Task: estimate the r²SCAN result for YNi₄Ag in No. 216.
Answer: unscreened Drude plasma energy 3.13 eV, lowest plasmon energy 10.18 eV, −ε′/ε″ (633 nm) 0.46, solar energy absorption of an opaque layer 37 %, daylight transmittance of a 10 nm film 25 % and ⟨ε2^inter⟩ (800–2500 nm) 48

Q: What does r²SCAN give for MgIr₃B₄ in No. 63?
A: The unscreened Drude plasma energy is 3.59 eV, the lowest bare plasma energy over all polarisations is 3.05 eV, the solar energy absorption of an opaque layer is 55 %, the daylight transmittance of a 10 nm film is 26 %, the width of the photon-energy range with hyperbolic dispersion is 0.04 eV and the ⟨ε2^inter⟩ (800–2500 nm) is 10.

Task: estimate the r²SCAN result for Mg7Zn5 in C2/m.
Answer: unscreened Drude plasma energy 6.26 eV, lowest bare plasma energy over all polarisations 5.58 eV, lowest plasmon energy 11.60 eV, −ε′/ε″ (633 nm) 1.4, solar energy absorption of an opaque layer 18 % and daylight transmittance of a 10 nm film 13 %

Task: estimate the r²SCAN result for Sc6GeSe2S3 in C2/m.
Answer: unscreened Drude plasma energy 3.94 eV, lowest bare plasma energy over all polarisations 3.77 eV, lowest plasmon energy 18.74 eV, solar energy absorption of an opaque layer 51 %, daylight transmittance of a 10 nm film 50 % and width of the photon-energy range with hyperbolic dispersion 0.00 eV